First-principles data

At the BEEF-vdW level, the (101) face of Ba3 Ni2 O6 (I4/mmm) (7.6 Å slab) shows an electronic density of states near the Fermi level (within about 0.2 eV) of 0.510 states/eV per atom, a spin polarization near the Fermi level of -30.03 % and a maximum site-projected spin moment of 1.561 Bohr magnetons. At the v2-sregTM level, Bi2 Pt1 Se1 (R-3m) shows an electronic density of states near the Fermi level (within about 0.4 eV) of 0.490 states/eV per atom. According to r2SCAN+D3(BJ)-ATM, Na_Ba (site 3 of 3) in hexagonal perovskite Ba5Nb4O15 (substituted fraction x = 1/5) has a ΔE_sub of 5.74 eV. At the DFT-r2SCAN level, the (110) face of Ag5 Zr3 (P4/mmm) (11.8 Å slab) shows an electronic density of states near the Fermi level (within about 0.2 eV) of 0.619 states/eV per atom. According to BEEF-vdW, neutral V_Te (next to 2 Ba and 2 La) in Ba1 La2 Te4 (Cmcm) (28-atom host supercell) has a calculated largest spacing between adjacent energy levels near the Fermi level of 1.052 eV and a calculated gap between the highest occupied and lowest unoccupied levels of 0.000 eV. At the DFT-PBEsol level, N1 Ta3 Zn2 (P4132) (remark: without LO-TO splitting) shows a highest optical phonon frequency at Γ of 654 cm^-1. At the DFT (LDA) level, Sb_Te (site 1 of 2) in S1 Se3 Te2 Zr3 (P3m1) (substituted fraction x = 1/8) shows an electronic density of states near the Fermi level (within about 0.4 eV) of 0.293 states/eV per atom. According to DFT-PBEsol, neutral V_Pt (4-fold site) in Pt2 Rb1 Se3 (R-3m) (24-atom supercell, referenced to the pure elements) has a formation energy of 1.78 eV. According to DFT-r2SCAN, H substituting for C (next to 5 Ti and 1 Zr) in TiZrCN (P4mm) (1 in 8) has a lattice parameter a of 3.191 Å, a c of 8.907 Å, an average distance from the dopant site to its 6 nearest neighbors of 2.318 Å and a volumetric strain based on volume per atom of -0.084 %. According to DFT-PBEsol, neutral Ta_W (site 2 of 2) in N5 Ta1 W4 (P-6m2) (40-atom host supercell) has an electronic density of states near the Fermi level (within about 0.4 eV) of 0.426 states/eV per atom. At the DFT-r2SCAN level, a neutral Ag-on-Mg antisite in Mg2YAg (Cmcm) (32-atom cell, from the pure elements) shows a formation energy of 0.01 eV. According to PET-OMAD-S (machine-learned potential), neutral Ca_Mg in Au1 Ca2 Mg1 (P4/mmm) (32-atom supercell, referenced to the pure elements) has a formation energy of 0.39 eV. At the DFT (LDA) level, the (100) face of Au6 Cu3 Ga2 (P-1) (4.6 Å slab) (remark: doubtful) shows an electronic density of states near the Fermi level (within about 0.2 eV) of 0.302 states/eV per atom. At the DFT-PBEsol level, the (110) face of Al2 Cu1 Ir1 (Cmme) (4.3 Å slab) shows a work function φ of 4.74 eV. At the OFR2 level, the (101) face of Al2 Nb1 Pt3 (P4/mmm) (13.7 Å slab) (remark: doubtful: it includes the strain energy of another functional's geometry) shows a specific surface energy of 2.03 J/m². According to DFT-r2SCAN, the (11-20) surface of RbErO2 (R-3m) (3.4 Å film) (remark: doubtful: the cell isn't fully relaxed) has a maximum site-projected spin moment of 2.925 Bohr magnetons.